a-In-Ga-O (cation ratio In:Ga = 1:2), O atom (bonded to 2 In and 1 Ga; 3.76 Å from the defect) at interstitial H (charge -1; as H on metal; nearest metals Ga at 1.8 Å, In at 2.1 Å, In at 2.4 Å, In at 3.3 Å and Ga at 3.5 Å); r²SCAN (remark: such values missed their lab check; a learned potential made the glass; usually not the lowest form at this charge; includes a lasting rearrangement of the glass); ¹⁷O quadrupolar coupling constant C_Q: 5.18 MHz; EFG asymmetry parameter η: 0.37
noncrystalline SiO$_{2}$ with a mixed termination of Me3SiO (2.1 per nm²) and OH (2.1 per nm²), etch step (*O)3Si(OSi(CH3)3) + HF(g) + HF(g) → (*O)2SiF(OSi(CH3)3) + *OH + HF(g) (HF breaking the Si-O back bond, with a second HF as the proton's relay), at the Si atom initially coordinated to four O atoms at 1.60, 1.60, 1.66 and 1.66 Å, breaking the 1.66 Å bond, 1.45 nm² supercell; RPBE//r²SCAN+rVV10 (remark: not checked against measurements; one patch of a glass that a learned potential made; one site of one small amorphous model; the reference surface relaxed to a lower form); energy of co-adsorption of both molecules prior to reaction (exothermic negative): -0.64 eV; net energy change from isolated reactants to isolated products: -0.19 eV; energy of reaction for the most favourable site examined, with reactants and products at infinite separation: -1.26 eV; ΔE (separated reactants → adsorbed products): -0.47 eV
pristine (110) facet of rutile-type TiO$_{2}$, C atom (in C5H7O2; bonded to O and 2 C; one of 2 alike) of reacted acetylacetone (enol) (split into C5H7O2 (on Ti) and H (on O)), θ = 0.87 nm⁻²; r²SCAN on r²SCAN+rVV10 geometries (remark: other products may be lower); Q$_{Bader}$ of C (ground state): 0.76 e; net Bader charge of the core-ionized carbon atom, core-hole charge included: -0.37 e; adsorbate Bader electron gain in the core-hole state (overstates charge transfer): 0.26
InGaZnO$_{4}$ quenched into the amorphous state at 270 K ps⁻¹, O atom (of those within 4 Å) whose 1s level changes most at an O vacancy holding one H (charge -1; with two electrons trapped on metals); r²SCAN ΔSCF (remark: not checked against measurements; a learned potential made the glass; most sites may ionize in a larger cell; some sites aren't minima in HSE06; some sites include a lasting rearrangement of the glass; most sites are probably less stable than at charge +1); dispersion (1 s.d.) of oxygen 1s core-level shifts among 26 sites: 0.55 eV